Within a mean-field microkinetic model on r2SCAN+rVV10//rev-vdW-DF2 (worse than guessing on published processes), thermal ALD of Rh on the Rh(111) surface from alternating pulses of [RhCl(PF3)2]2 and HCHO (doses: 10 Pa for 2 s then 100 Pa for 10 s, with 5 s purges) (remark: this model missed its lab check; the slab's lower magnetic state isn't used; self-limited growth, with solid Rh2P favoured; not yet steady) is found to have a net per-cycle Rh growth at 400 °C of 1.4 atoms/nm².